Q: What does LAK + Boltzmann transport with a constant mean free path give for B4Os5Sc2 (Pbam) (at the r2SCAN equilibrium geometry, lattice constants ordered c < a < b) (remark: the same calculation in r2SCAN missed its lab check; so anisotropic that a polycrystal's value can lie far from the mean)?
A: The apparent carrier density from the size of the mean Hall coefficient at 295 K is 0.443 ×10²² cm⁻³ and the Hall mobility at 295 K per nm of mean free path is 2.09 cm²/(V s).